First-principles data

HfO2 (No. 29), complex formed by an oxygen vacancy and a carbon atom occupying an oxygen lattice site, charge +1, spin 1/2, on the O site with 4 Hf at a mean 2.18 Å and the O site with 4 Hf at a mean 2.18 Å, about C1 symmetry, nucleus: Hf with 7 O at 2.02 to 2.25 Å, 4.45 Å from the atom with the most spin by DFT-HSE06 (remark: this charge is never the stable one; the electron may be partly the host's own; the isotropic part lacks core polarization) -> smallest-magnitude principal value of the ¹⁷⁷Hf hyperfine tensor 16.8 MHz, ¹⁷⁷Hf HFC principal value A_ii (second largest in magnitude) 17.0 MHz, ¹⁷⁷Hf principal hyperfine coupling constant (largest in magnitude) 21.4 MHz